At the mBEEF level, monoclinic AgCu₂AsSeS₃ (space group Cm, no. 8) (remark: doubtful: it includes the strain energy of another functional's geometry) shows a ΔH_f of -0.17 eV per atom.
At the r2SCAN meta-GGA level, Mg4Pd3In (space group P4/mmm) shows a ΔH_f of -0.58 eV per atom.